First-principles data

[r²SCAN] H_i point defect near the interface of a-SiO₂ on a-InGaZnO₄, in a-SiO₂ 1.5 Å from interface 1, bound to 1 O at charge +1, to 1 In + 1 Zn at charge -1, Fermi energy at the a-InGaZnO₄ valence-band edge, against the isolated H₂ molecule (remark: one site in one model; not converged with the cell's size; its depth differs with its charge; not checked against measurements): formation energy (charge -1) = 3.47 eV
[r²SCAN] interstitial H near the interface between nitrided SiO₂ and the polar faces of 4H-SiC, 1.2 Å into the amorphous SiO2 from interface 2, the C face, (000-1), of 4H-SiC against nitrided SiO2, bonded to 1 N at charge +1, bonded to 1 C at charge -1, Fermi level at the VBM of 4H-SiC, against H2 molecules (remark: one site in one model; its depth differs with its charge; not checked against measurements): formation energy (charge +1) = -1.06 eV